| compound | system | theory | remark | result |
|---|---|---|---|---|
| bare C54-TiSi2(001) | surface Ti atom (bonded to H and 7 Si, and to B of the adsorbate; level with the adsorbate-free surface's top heavy atom) beside intact adsorbed BH3, coverage 0.64 per nm² | PBEsol ΔSCF on r2SCAN+rVV10 geometries | its lab check passed, but had no case like this; the thin slab distorts; the surface is metastable, as it has a lower form; a bond of the surface opens | titanium 2p3/2 core-electron binding energy shift (ΔCEBE) from the same level in the substrate 0.50 eV |
| pristine CoSi$_2$(111) terminated by a complete Si–Co–Si triple layer | Ti atom (bonded to 4 I, and to Co and 3 Si of the surface) of intact adsorbed TiI4, coverage 0.91 per nm² | r2SCAN ΔSCF on r2SCAN+rVV10 geometries | not checked against measurements; partly dissociated, with a bond stretched by over 18%; at best metastable, as a reacted form is lower; less sure for a transition metal in a compound | core-level Ti 2p3/2 binding-energy shift (relative to Ti bonded to 4 I in gaseous titanium tetraiodide, after adding the adsorbate-free surface's work function) -3.03 eV; initial-state part of the Ti 2p3/2 shift (relative to Ti bonded to 4 I in gaseous titanium tetraiodide, after adding the adsorbate-free surface's work function) -0.19 eV; final-state (screening) part of the Ti 2p3/2 shift (relative to Ti bonded to 4 I in gaseous titanium tetraiodide, after adding the adsorbate-free surface's work function) -2.84 eV |